Calculated properties

compound & system & theory & remark & result \\
\hline
Ru(0001)-(2×2) with 0.25 ML of O in hcp sites & C atom (bonded to 3 H and Si; C-Si 1.86 Å; one of 2 alike) of intact adsorbed SiMe3(NMe2), θ = 0.99 nm⁻² & RPBE ΔSCF on r2SCAN+rVV10 geometries & its lab check passed, but had no case like this; the hole is probably overscreened in this small cell & C 1s core-electron binding energy (CEBE) from EF on a scale anchored to one measured line 284.42 eV \\
bare TiN (100) substrate & C atom (in C6H18HfN3; bonded to 3 H and N; one of 6 alike) of the adsorbed product of the step Hf(NMe2)4 → Hf(NMe2)3* + NMe2*, θ = 0.86 nm⁻² & r2SCAN ΔSCF on r2SCAN+rVV10 geometries & its lab check passed, but had no case like this; the program warned about the relaxation's electronic state; the product may have lower forms; the hole is probably overscreened in this small cell & C 1s core-electron binding energy (CEBE) from EF on a scale anchored to one measured line 286.72 eV \\
gaseous ethoxytrimethylsilane (SiMe3(OEt)) & C atom (bonded to 3 H and C), isolated molecular species & PBEsol ΔSCF on r2SCAN+rVV10 geometries & - & carbon 1s ionisation energy referred to the vacuum level and calibrated against one measured line 290.53 eV; C 1s core-level shift with respect to C bound to 4 H atoms in gaseous CH4 -0.31 eV \\
gaseous dimethylcadmium (CdMe2) & C atom (bonded to 3 H and Cd; one of 2 alike), isolated molecule & r2SCAN ΔSCF on r2SCAN+rVV10 geometries & its lab check passed, but lacked some of these elements & carbon 1s ionisation energy referred to the vacuum level and calibrated against one measured line 289.35 eV; C 1s core-level shift with respect to C bound to 4 H atoms in gaseous CH4 -1.49 eV; initial-state C 1s chemical shift referenced to C bonded to 4 H atoms in the free CH4 molecule -0.22 eV; screening contribution to the C 1s binding energy shift with respect to C bound to 4 H atoms in gaseous CH4 -1.27 eV \\
dried a-SiO2 with strained, exposed Si atoms and 1.4 free OH groups per nm² & C atom (in C2H5; bonded to 2 H and C, and to Si of the surface) of reacted GaEt3 (split into C4H10Ga (on O) and C2H5 (on Si)), θ = 0.69 nm⁻² & PBEsol ΔSCF on r2SCAN+rVV10 geometries & its lab check passed, but had no case like this; one small patch, and a learned potential made the glass; the surface is metastable, as it has a lower form; other products may be lower & BE(C 1s) relative to E_vac of the surface prior to adsorption (single-line experimental calibration) 290.40 eV \\
Ir(111), with a quarter layer of O in fcc hollows (2×2) & C atom (in C9H15Pt; bonded to 3 H and Pt; 4.0 Å above the adsorbate-free surface's top heavy atom; one of 2 alike) of the adsorbed product of the step Pt(MeCp)Me3 → C9H15Pt* + H* (Pt(MeCp)Me3 dissociates at a C-H bond of the ring's methyl), coverage 0.98 per nm² & RPBE ΔSCF on r2SCAN+rVV10 geometries & its lab check passed, but had no case like this; the product may have lower forms; a charge-transfer final state, so the main line may lie higher & C 1s core-electron binding energy (CEBE) from EF on a scale anchored to one measured line 283.99 eV \\
gaseous di-sec-butylamine (HNsBu2) & C atom (bonded to 3 H and C; the 3rd highest in binding energy of 3 such; one of 2 alike), isolated molecular species & HSE06 ΔSCF on r2SCAN+rVV10 geometries & - & carbon 1s ionisation energy referred to the vacuum level and calibrated against one measured line 290.12 eV; C 1s core-level shift with respect to C bound to 4 H atoms in gaseous CH4 -0.72 eV \\
bare NiSi(010), in the setting Pnma, whose b is the shortest axis & C atom (in C3H9Si; bonded to 3 H and Si; one of 3 alike) of reacted SiMe3F (split into C3H9Si (on Si) and F (on Si)), coverage 0.89 per nm² & r2SCAN ΔSCF on r2SCAN+rVV10 geometries & its lab check passed, but had no case like this; the thin slab distorts; the surface is metastable, as it has a lower form; other products may be lower & C 1s core-electron binding energy (CEBE) from EF on a scale anchored to one measured line 283.62 eV \\